transition-state theory on ωB97M-V//r²SCAN+rVV10 gives butylamine adsorbed on amorphous Al2O3 with 7.2 OH per nm² (1.11 nm² cell, gas at 10 Pa) (remark: not checked against measurements; one patch of a glass that a learned potential made; the slab has a lower form) a log10 θeq of the intact molecule at 250 °C, neglecting reactions of 0.0.
PBEsol predicts that arsenic hopping between interstitial positions in hexagonal GeO₂ (path: the lowest for long-range travel along one line, charge +3) (remark: a rival form or path lies close; not checked against measurements) has a lowest principal value of the elastic dipole difference, saddle point minus orientation-averaged ground state (positive = expansive) of -6.3 eV, a middle eigenvalue of ΔP = P_saddle − ⟨P_ground state⟩, with ⟨ ⟩ the average over orientations (positive for lattice expansion) of 0.0 eV and a highest principal value of the activation elastic dipole tensor (saddle point minus orientation-averaged ground state, positive for expansion) of 1.9 eV.
LDA gives tetragonal (P42/nmc) HfO₂ doped with 6.25 at.% Ce (cation basis) (on a (001) polar-phase template at -3% epitaxial strain, in its own energetically favored orientation, one Hf₃₀Ce₂O₆₄ quasirandom configuration) (remark: not checked against measurements) a minimum pseudocubic lattice parameter of 4.856 angstrom, an intermediate edge length of the pseudocubic cell of 5.044 angstrom and a length of the longest pseudocubic cell edge of 5.167 angstrom.
r²SCAN-D4//PBE0-D3(BJ) gives the gas-phase reaction La(iBu)3 → LaH(iBu)2 + Me2C=CH2 (remark: not checked against measurements; the saddle lies below the separated products) an enthalpy of activation at 298 K (one step) of 67.2 kJ/mol.